{"compound": "tetragonal ordered Mg0.5Zn0.5Se", "space_group": "I-42d, No. 122", "system": "Ni atom occupying a Mg lattice site (Ni_Mg), Δμ at the growth limit of lowest defect ΔHf", "method": "r2SCAN+rVV10 with HSE06 band edges", "midgap formation energy [eV]": 0.59}
{"compound": "tetragonal MgBeTe2", "space_group": "I-42d, No. 122", "system": "(101) surface plane, top layer a half layer of Te, then Mg, from the bulk band edges", "method": "r2SCAN+rVV10", "E_vac − E_CBM [eV]": 3.27}
{"compound": "Na5Hf2F13", "space_group": "C2/m", "system": "Ta on Hf's site", "method": "r2SCAN with HSE06 band edges", "spectral width of the emission at room temperature (h⁺ capture, initial q = 0) [eV]": 0.81}
{"compound": "rutile GeO2", "space_group": "P42/mnm", "system": "Ga on Ge's site next to Ga on Ge's site", "method": "DFT-HSE06", "total spin moment for q = 0 [Bohr magnetons]": 2, "total spin moment for q = -1 [Bohr magnetons]": 1, "total spin moment for q = -2 [Bohr magnetons]": 0}
{"compound": "BaCaMnTe3", "space_group": "Cmcm", "system": "(100) surface, ending in BaCaMnTe3 over BaCaMnTe3", "method": "r2SCAN+rVV10", "surface energy γ [J/m²]": 0.71}
{"compound": "rhombohedral CuGeAsS", "space_group": "R3m, No. 160", "method": "DFT-r2SCAN", "heat of formation [eV/atom]": -0.26}
{"compound": "monoclinic Ca4Si2O7F2", "space_group": "P21/c, No. 14", "system": "Ca vacancy (V_Ca), atomic position 4e: 0.33, 0.14, 0.92", "method": "r2SCAN with HSE06 band edges", "remark": "further charges may be stable", "ε(2−/−) − Ev [eV]": 2.40, "Ec − ε(2−/−) [eV]": 4.05}
{"compound": "triclinic ordered Hf0.5Ti0.5O2", "space_group": "P-1, No. 2", "system": "Al atom occupying a Ti lattice site (Al_Ti)", "method": "DFT-HSE06", "remark": "further charges may be stable", "ε(−/+) − Ev [eV]": 1.20, "Ec − ε(−/+) [eV]": 3.75}